DFT results

When dihafnium sulfide [P63/mmc, hexagonal] ((10-10) in-plane biaxial strain of +2.4%) is calculated with HSE06 (remark: without LO-TO splitting), the ω_max(Γ) is 301 cm⁻¹.
When MgZnCuInS4 [I-4, tetragonal] is calculated with r2SCAN-L, the electron effective mass is 0.20 m_0.
When NiIr3 [Pm-3m, cubic] is calculated with HSE06, the spin polarization near the Fermi level is -29.98 % and the largest single-site spin moment (m_max) is 1.169 μ_B.
We ran HSE06 on NbTi3Si2Ge2 [Pm] (remark: doubtful: it includes the strain energy of another functional's geometry) and found that its E_form is -0.66 eV/atom.
We ran r²SCAN on NbTiPd2Cu2Al2 [P-4m2, tetragonal] and found that its electron-phonon resistivity at 300 K is 44.8 micro-ohm cm.
We ran PBEsol on ZnTiN2 [I-42d] and found that its volume per atom is 11.8 A^3/atom.
When Sc3NbN4 [Cmmm, orthorhombic] is calculated with r2SCAN+SOC (remark: doubtful: it includes the strain energy of another functional's geometry), the E_form is -1.99 eV/atom.
When LaFe2C2 [Fmmm] is calculated with r²SCAN, the cell length a is 4.869 angstrom, the length of lattice vector b is 4.870 angstrom, the lattice constant c is 10.39 angstrom, the density is 7.400 g/cm3, the mean NN distance is 2.135 angstrom and the average nearest-neighbor distance around Fe (CN = 4) is 1.918 angstrom.
We ran PBEsol on Cd6ZnSe3Te4 [R3m] and found that its arithmetic mean of the Voigt and Reuss shear moduli is 15.53 GPa, its VRH-averaged elastic modulus E is 41.88 GPa, its single-crystal elastic constant C11 is 70.60 GPa, its single-crystal elastic constant C12 is 34.80 GPa and its single-crystal elastic constant C13 is 31.75 GPa.
We ran r²SCAN on AlB2-type zirconium diboride ((10-10) in-plane biaxial strain of +0.5%) and found that its minimum optical phonon frequency ω_min at the Γ point (imaginary modes negative) is 445.3 cm⁻¹.
We ran WC on RbK2LaBr6 [R3, rhombohedral] and found that its calculated minimum direct band gap is 4.306 eV.
When BeHF [I212121, orthorhombic] (-3% equibiaxial strain in (100), other strain components zero) is calculated with r²SCAN, the strain energy is 4.241 meV/atom and the average in-plane normal stress (+ tensile, − compressive) is -2.283 GPa.